* ZnNiY2Si2 (space group #25): r2SCAN meta-GGA theoretical band gap 0.00 eV
* Y2O3 (yttria) (space group #12), fixed Nd2O3 cell: r2SCAN meta-GGA theoretical band gap 4.33 eV; vs expt.: unstrained Y2O3 (cubic, Ia-3): band gap = 5.6 eV
* InN (space group F-43m), -1.5% biaxial strain in the (110) plane: HSE12s theoretical band gap 0.72 eV; vs expt.: unstrained InN (zincblende, F-43m): band gap = 0.61 eV (direct)
* Mo3Ta4 (space group #191), fixed Ta4Cr3 cell: DFT (PBEsol) theoretical band gap 0.00 eV